Computed values

Within rev-vdW-DF2 on r²SCAN+rVV10 geometries, the reaction Al-O + NH3 → Al-NH2 + H-O of one molecule with one Al-O bond in amorphous Al2O3 (lowest found in a search over such bonds) (remark: barely checked against measurements; a learned potential made the glass; probably about 0.2 eV too low, to judge by coupled cluster on molecules; the search is unsure in glasses with a metal; the molecule may have easier ways to react; includes a lasting rearrangement of the glass) is found to have an ETS (vs. free gas + empty glass) of 0.46 eV.

The reaction O-H* + Hf(NMe2)4 → O-Hf(NMe2)3* + HNMe2 (Hf(NMe2)4 = tetrakis(dimethylamido)hafnium) at a full inhibitor layer of trimethoxy(propyl)silane (bound by Si(nPr)(OMe)3 + H* → SiC5H13O2* + CH4O; 2.8 per nm²) on a-SiO2 with an OH site density of 4.1 sites/nm² (supercell area of 1.45 nm²) was studied in optB88-vdW//r²SCAN+rVV10 (remark: not checked against measurements; from a constrained structure, not a true saddle; one patch of a glass that a learned potential made; the slab has a lower form), where its energy of the transition state with respect to the separated reactants equals 1.51 eV and its activation barrier from the adsorbed state equals 2.45 eV.

The reaction [C6H4N3]* + Ru(tmm)(CO)3 → [C6H4N3]Ru(tmm)(CO)2* + CO (Ru(tmm)(CO)3 = tricarbonyl(trimethylenemethane)ruthenium) at a full inhibitor layer of benzotriazole (bound by benzotriazole → C6H4N3* + ½ H2; 4.7 per nm²), less one molecule per cell, on Cu(111) (clean surface) (supercell area of 1.48 nm²) was studied in rev-vdW-DF2//r²SCAN+rVV10 (remark: not checked against measurements), where its energy of the transition state with respect to the separated reactants equals 1.95 eV, its activation barrier from the adsorbed state equals 2.42 eV, its ΔE_rxn (separated reactants → adsorbed products) equals 0.88 eV and its E(separated products) − E(separated reactants) equals 1.57 eV.

Within r²SCAN+rVV10, the reaction [C6H6N]* + MoO2Cl2 → Cl* + [C6H6N]MoO2Cl at a full inhibitor layer of aniline (bound by aniline + OH* → C6H6N* + H2O; 4.2 per nm²), less one molecule per cell, on amorphous HfO2 with 6.7 OH per nm² (1.19 nm² cell) (remark: not checked against measurements; from a constrained structure, not a true saddle; one patch of a glass that a learned potential made; the constraint may raise the top) is found to have an energy of the transition state with respect to the separated reactants of -0.05 eV and an activation barrier from the adsorbed state of 1.24 eV.

Within rev-vdW-DF2 on r²SCAN+rVV10 geometries, the reaction Si-CH3 + NH3 → Si-NH2 + CH4 of one molecule with one Si-CH3 bond in organosilica glass (SiCOH) with Si:CH3 = 3:1 (model composition Si30C10O55H30) (attack on Si bonded to 3 O and 1 C, cleaving one typical 1.83 Å bond to C that carries 3 H and 1 Si, at 110°, 111° and 111° to that bond) (remark: barely checked against measurements; the glass is a bond-switching model; probably about 0.2 eV too low, to judge by coupled cluster on molecules) is found to have an ETS (vs. free gas + empty glass) of 2.03 eV and a reaction barrier measured from the molecule's most stable state beside the bond of 2.40 eV.

The reaction [C4H9S]* + Ru(dmpd)2 → dmpd* + [C4H9S]Ru(dmpd) (Ru(dmpd)2 = bis(2,4-dimethylpentadienyl)ruthenium) at a full inhibitor layer of butanethiol (bound by BuSH → C4H9S* + ½ H2; 5.7 per nm²) on Ru(0001) (clean surface) (supercell area of 1.57 nm²) was studied in rev-vdW-DF2//r²SCAN+rVV10 (remark: not checked against measurements; a surface atom is drawn up, over an unknown barrier; an inhibitor lifts off the surface, over an unknown barrier; from a constrained structure, not a true saddle), where its energy of the transition state with respect to the separated reactants equals 7.42 eV and its activation barrier from the adsorbed state equals 7.90 eV.

The reaction Si-C + H2 → Si-H + H-C of one molecule with one Si-C bond in hydrogenated amorphous silicon carbonitride (SiCN:H) with 39% H (modelled as Si36N22C28H54) (at one 1.95 Å bond picked for a low transition state, with the attacked Si bonded to 2 N and 2 C, and the leaving C to 1 H and 3 Si at angles of 85°, 108° and 122° to the bond) was studied in PBE0-D3(BJ) on r²SCAN+rVV10 geometries (remark: barely checked against measurements; the glass is a bond-switching model; probably about 0.2 eV too low, to judge by coupled cluster on molecules), where its ETS (vs. free gas + empty glass) equals 1.79 eV and its reaction barrier measured from the molecule's most stable state beside the bond equals 1.95 eV.

The reaction [C6H6N]* + HfCl4 → Cl* + [C6H6N]HfCl3 at a full inhibitor layer of aniline (bound by aniline + OH* → C6H6N* + H2O; 4.2 per nm²), less one molecule per cell, on model native oxide of Cu: Cu2O(100), bridging OH coverage 5.6 per nm² (supercell area of 1.43 nm²) was studied in HSE06-D3(BJ)//r²SCAN+rVV10 (remark: not checked against measurements; a surface atom is drawn up, over an unknown barrier; from a constrained structure, not a true saddle; the products lie above the transition state), where its energy of the transition state with respect to the separated reactants equals -0.53 eV.

The reaction Mo(PhEt)2 → C16H19Mo* + H* (by C-H scission; Mo(PhEt)2 = bis(ethylbenzene)molybdenum) at a full inhibitor layer of 3-hexyne (bound by hexyne → C6H9* + ½ H2; 3.4 per nm²), less one molecule per cell, on W(110) (clean surface) (supercell area of 1.48 nm²) was studied in optB88-vdW//r²SCAN+rVV10 (remark: not checked against measurements; a structure isn't fully relaxed), where its energy of the transition state with respect to the separated reactants equals -0.21 eV, its change in transition-state energy due to the inhibitor (inhibited − uninhibited, most favorable site on each) equals 2.68 eV and its ΔE_rxn (separated reactants → adsorbed products) equals -1.15 eV.

The reaction [C5H7O2]* + Ru(EtCp)(NC4H4) → EtCp* + [C5H7O2]Ru(NC4H4) (Ru(EtCp)(NC4H4) = (ethylcyclopentadienyl)(pyrrolyl)ruthenium) at a full inhibitor layer of acetylacetone (enol) (bound by Hacac + NH2* → C5H7O2* + NH3; 3.4 per nm²), less one molecule per cell, on amorphous Si3N4 with surface densities of 4.3 NH2 and 4.3 NH per nm² (supercell area of 1.16 nm²) was studied in r²SCAN+rVV10 (remark: not checked against measurements; from a constrained structure, not a true saddle; its edge-sharing tetrahedra may be unusually reactive; one patch of a glass that a learned potential made; the slab has a lower form), where its energy of the transition state with respect to the separated reactants equals 5.50 eV and its activation barrier from the adsorbed state equals 6.37 eV.

Within r²SCAN+rVV10, the reaction Mo(CO)6 → Mo(CO)5* + CO* at a full inhibitor layer of 1-octanethiol (bound by OctSH → C8H17S* + ½ H2; 5.9 per nm²), less one molecule per cell, on bare Mo(110) (1.54 nm² cell) (remark: not checked against measurements; the reference layer relaxed to a lower form; the top may be a constrained point on the way into the layer) is found to have an energy of the transition state with respect to the separated reactants of 3.52 eV and a change in transition-state energy due to the inhibitor (inhibited − uninhibited, most favorable site on each) of 8.83 eV.

Within rev-vdW-DF2//r²SCAN+rVV10, the reaction [C2H2N3]* + Ru(EtCp)2 → EtCp* + [C2H2N3]Ru(EtCp)* (Ru(EtCp)2 = bis(ethylcyclopentadienyl)ruthenium) at a full inhibitor layer of 1,2,4-triazole (bound by triazole → C2H2N3* + ½ H2; 5.6 per nm²), less one molecule per cell, on bare TiN(100) slab (supercell area of 1.78 nm²) (remark: not checked against measurements; a lower path may exist; from a constrained structure, not a true saddle) is found to have an energy of the transition state with respect to the separated reactants of 5.02 eV and an activation barrier from the adsorbed state of 5.89 eV.

The reaction Ru(EtCp)2 → C14H17Ru* + H* (by C-H scission, and then H2O leaves to the gas; Ru(EtCp)2 = bis(ethylcyclopentadienyl)ruthenium) at a full inhibitor layer of acetylacetone (enol) (bound by Hacac + OH* → C5H7O2* + H2O; 2.8 per nm²), less one molecule per cell, on native oxide of Co metal (wurtzite CoO(0001) model, 5.7 bridging OH groups per nm²) (supercell area of 1.40 nm²) was studied in r²SCAN+rVV10 (remark: not checked against measurements; an unconfirmed saddle), where its energy of the transition state with respect to the separated reactants equals 0.33 eV, its activation barrier from the adsorbed state equals 1.21 eV and its change in transition-state energy due to the inhibitor (inhibited − uninhibited, most favorable site on each) equals 0.23 eV.

Within ωB97M-V//r²SCAN+rVV10, the reaction RuCpEt(CO)2 → Ru(C5H5)(CO)2* + Et* (RuCpEt(CO)2 = dicarbonyl(cyclopentadienyl)(ethyl)ruthenium) on amorphous WO3 surface bearing 4.1 OH groups per square nanometer, a model of the native oxide on W metal (supercell area of 1.46 nm²) (remark: r2SCAN+rVV10 missed its lab check on barriers; from a constrained structure, not a true saddle; one patch of a glass that a learned potential made) is found to have an energy of the transition state with respect to the separated reactants of 0.20 eV.

Within PBE0-D3(BJ) on r²SCAN+rVV10 geometries, the reaction Nb-O + H2O → Nb-OH + H-O of one molecule with one Nb-O bond in Nb2O5 in the amorphous state (arithmetic mean across 3 typical bonds) (remark: barely checked against measurements; a learned potential made the glass; probably about 0.2 eV too low, to judge by coupled cluster on molecules; the search is unsure in glasses with a metal; at some sites the attacked bond doesn't fully break) is found to have an ETS (vs. free gas + empty glass) of 0.74 eV.

The reaction Si-H* + SiH3Me → Si-SiH2Me* + H2 (SiH3Me = methylsilane) on Si0.5Ge0.5(100)-2×1 surface with one hydrogen atom bonded to each end of every dimer (supercell area of 1.22 nm²) was studied in ωB97M-V//r²SCAN+rVV10 with a CCSD(T) cluster correction (remark: r2SCAN+rVV10 missed its lab check on barriers; one random arrangement of the alloy; other bonds change too), where its energy of the transition state with respect to the separated reactants equals 2.31 eV.

Within rev-vdW-DF2//r²SCAN+rVV10, the reaction O-H* + HfCl4 → O-HfCl3* + HCl at a full inhibitor layer of ethanol (bound by EtOH + OH* → C2H5O* + H2O; 4.7 per nm²), less one molecule per cell, on amorphous Ta2O5 with 4.7 OH per nm² (1.27 nm² cell) (remark: not checked against measurements; one patch of a glass that a learned potential made; the slab has a lower form) is found to have an energy of the transition state with respect to the separated reactants of -0.76 eV, an activation barrier from the adsorbed state of 0.26 eV, a change in transition-state energy due to the inhibitor (inhibited − uninhibited, most favorable site on each) of 0.38 eV, a ΔE_rxn (separated reactants → adsorbed products) of -1.21 eV and an E(separated products) − E(separated reactants) of -1.21 eV.